DFT results

Compound	Space group	measured	Method	Result
Ba3IrO6	C2/m	-	HSE06	calculated smallest direct gap 2.05 eV; calculated Eg^SOC 1.82 eV
Sr2Cu2ZrSe5	C2/m	-	HSE06	calculated smallest direct gap 0.98 eV; calculated density 5.53 g/cm^3; decomposition energy ΔEd (compound minus competing phases) 10 meV per atom
RbSb	P2_12_12_1, No. 19	band gap = 0.88 eV, density = 4.08 g/cm³ (X-ray)	HSE06	calculated smallest direct gap 1.09 eV; calculated density 3.93 g/cm^3; decomposition energy ΔEd (compound minus competing phases) -48 meV per atom
O12ScY7	C2/c, No. 15	-	r²SCAN0	calculated smallest direct gap 6.61 eV; calculated density 4.96 g/cm^3; decomposition energy ΔEd (compound minus competing phases) 15 meV per atom